First-principles data

compound	method	remark	activation barrier from the adsorbed reactant [eV]
decomposition of adsorbed Ru(C2H5)(CO)2 to adsorbed Ru(C2H5)(CO) and adsorbed CO on the Ru(10-15) surface	rev-vdW-DF2	this method missed its lab check	0.06
the reaction CHC* → CH* + C* on Mo(110)	r2SCAN+rVV10//rev-vdW-DF2	the same calculation in rev-vdW-DF2 missed its lab check	1.32